Simulation summary

monoclinic ordered BeBr1.5Cl0.5 [Cm] | PET-OMAD-S+D3(BJ) (machine-learned potential) | incompressibility: 13 GPa
Ru [Fm-3m] | PBEsol | incompressibility: 344 GPa [lab value: Ru (P63/mmc): bulk modulus 320.8 GPa (300 K)]
L12 Pd3Pt [Pm-3m] | WC | incompressibility: 227 GPa
monoclinic Al5GaInPAs6 [Cm] | PET-OMAD-S (machine-learned potential) | incompressibility: 67 GPa
monoclinic Ga3In3P3Sb2As [Cm] | PET-OMAD-S (machine-learned potential) | incompressibility: 57 GPa
monoclinic Sn4TiS10 [C2/m] | PET-MAD-S 1.6+D3(BJ) (machine-learned potential) | incompressibility: 38 GPa
orthorhombic NbTaLu2O8 [Immm] | MACE-MPA-0 (machine-learned potential) | incompressibility: 178 GPa
orthorhombic Al2Ni2CoTi [Amm2] | SevenNet-l3i5 (machine-learned potential) (remark: doubtful: it relaxed to a cell whose proportions differ from the given one's by over 8%) | incompressibility: 158 GPa
cubic ordered CdTe0.25S0.75 [P-43m] | PBEsol | incompressibility: 55 GPa
CuPt-ordered In0.5Ga0.5Sb | SevenNet-l3i5 (machine-learned potential) | incompressibility: 32 GPa
rhombohedral ordered SnS1.5Se0.5 [R-3m] | PBEsol | incompressibility: 40 GPa
In2AlGaO6 [R3] | SevenNet-0 (machine-learned potential) | incompressibility: 156 GPa
In2AlAs2Sb [P3m1] | MACE-MPA-0 (machine-learned potential) | incompressibility: 50 GPa
tetragonal ordered Mg0.5Zn0.5O [P-4m2] | SevenNet-0 (machine-learned potential) | incompressibility: 121 GPa
B12AsP [R3m] | PBEsol | incompressibility: 197 GPa
monoclinic GaIn3AsP3 [Pm] | PBEsol | incompressibility: 67 GPa